Simulation summary

Crystal  Space group  Case  Theory  Result
Pt5Se9Te  P3m1  neutral Se-on-Pt antisite (site 3 of 5), 60-atom cell  r2SCAN+D3(BJ)  mean outward shift of the defect site's first shell of neighbours 0.146 Å; largest shift of a host atom 0.148 Å
TiNbMo6  Amm2  neutral vacancy on the Mo sublattice (VMo) (site 4 of 4), 32-atom cell  DFT-HSE06  density of states within about 0.4 eV of the Fermi level 0.599 states/eV per atom
NdSBr  P2_1/c  -  HSE12s  calculated band gap 3.5 eV
In4Ga3Te6Se  P-1  neutral Te vacancy (next to 2 Ga and 4 In), 28-atom cell  DFT-r2SCAN  mean outward shift of the defect site's first shell of neighbours -0.555 Å; largest shift of a host atom 2.986 Å